DFT results

Pb3RaF8 (I4/mmm) | r2SCAN | nearest neighbours (Pb–F) 2.58 Å | nearest neighbours (Ra–F) 2.72 Å
VSc2CaO6 (P1) | r2SCAN+U | nearest neighbours (V–O) 1.83 Å | nearest neighbours (Sc–O) 2.02 Å | nearest neighbours (Ca–O) 2.22 Å
In4Ir2Mg (R-3m) | r2SCAN | nearest neighbours (Mg–Ir) 2.61 Å | nearest neighbours (Ir–In) 2.71 Å
HfCr2 (Cmcm) | r2SCAN | nearest neighbours (Cr–Cr) 2.47 Å | nearest neighbours (Hf–Cr) 2.89 Å
Ru3NiZr4 (Pmmm) | r2SCAN | nearest neighbours (Zr–Ni) 2.79 Å | nearest neighbours (Zr–Ru) 2.81 Å
CdCaBaP2 (Cmc21) | r2SCAN+rVV10 | nearest neighbours (Cd–P) 2.60 Å | nearest neighbours (Ca–P) 2.88 Å | nearest neighbours (Ba–P) 3.21 Å
CuKCsCl4 (P21/m) | r2SCAN+U+rVV10 | nearest neighbours (Cu–Cl) 2.23 Å | nearest neighbours (K–Cl) 3.09 Å | nearest neighbours (Cs–Cl) 3.42 Å
TaScBa2Se6 (Fm-3m) | r2SCAN+rVV10 | nearest neighbours (Ta–Se) 2.53 Å | nearest neighbours (Sc–Se) 2.61 Å | nearest neighbours (Ba–Se) 3.64 Å
C4H6CuO6 (P21/c) | r2SCAN+rVV10 | nearest neighbours (H–O) 1.02 Å | nearest neighbours (H–C) 1.09 Å | nearest neighbours (C–O) 1.25 Å | nearest neighbours (Cu–O) 1.92 Å
AuNi6Sc12 (Im-3) | r2SCAN | nearest neighbours (Ni–Ni) 2.34 Å | nearest neighbours (Sc–Ni) 2.46 Å | nearest neighbours (Sc–Au) 3.11 Å
C9H6Cu3O9 (P21/m) | r2SCAN+rVV10 | nearest neighbours (H–O) 0.96 Å | nearest neighbours (H–C) 1.08 Å | nearest neighbours (C–O) 1.25 Å | nearest neighbours (C–C) 1.39 Å | nearest neighbours (Cu–O) 1.88 Å
TaNbMnFe (F-43m) | r2SCAN | nearest neighbours (Nb–Mn) 2.65 Å | nearest neighbours (Ta–Fe) 2.65 Å | nearest neighbours (Ta–Mn) 2.65 Å
RuZn3Rb2F12 (R-3m) | r2SCAN | nearest neighbours (Ru–F) 1.92 Å | nearest neighbours (Zn–F) 1.97 Å | nearest neighbours (Rb–F) 2.92 Å
RuGe2 (C2/m) | r2SCAN | nearest neighbours (Ge–Ge) 2.41 Å | nearest neighbours (Ru–Ge) 2.48 Å
Np2UO6 (Immm) | r2SCAN | nearest neighbours (U–O) 2.31 Å | nearest neighbours (Np–O) 2.32 Å
PdLa3Si2 (Pnma) | r2SCAN | nearest neighbours (Pd–Si) 2.63 Å | nearest neighbours (La–Pd) 3.05 Å
AlPd3Sc4 (P4/mmm) | r2SCAN | nearest neighbours (Sc–Pd) 2.81 Å | nearest neighbours (Sc–Al) 2.94 Å
TcCaO4Br (C2/m) | r2SCAN | nearest neighbours (Tc–O) 1.71 Å | nearest neighbours (Ca–O) 2.35 Å | nearest neighbours (Ca–Br) 2.83 Å
GaZn2PdMg (Cmcm) | r2SCAN | nearest neighbours (Pd–Ga) 2.47 Å | nearest neighbours (Zn–Zn) 2.55 Å | nearest neighbours (Mg–Pd) 2.70 Å
NiZnRb2F6 (Fm-3m) | r2SCAN+U | nearest neighbours (Ni–F) 2.04 Å | nearest neighbours (Zn–F) 2.05 Å | nearest neighbours (Rb–F) 2.89 Å
Zn2Pd3Sr2 (C2/m) | r2SCAN | nearest neighbours (Pd–Zn) 2.57 Å | nearest neighbours (Sr–Zn) 3.08 Å
Cu2Mn3TiP6O24 (P1) | r2SCAN+U | nearest neighbours (P–O) 1.49 Å | nearest neighbours (Mn–O) 1.83 Å | nearest neighbours (Ti–O) 1.85 Å | nearest neighbours (Cu–O) 1.95 Å
CoS (P4/m) | r2SCAN | nearest neighbours (Co–S) 2.23 Å
Ca2CuZn4Ga3 (P-4m2) | r2SCAN | nearest neighbours (Zn–Ga) 2.47 Å | nearest neighbours (Cu–Zn) 2.49 Å | nearest neighbours (Ca–Ga) 3.19 Å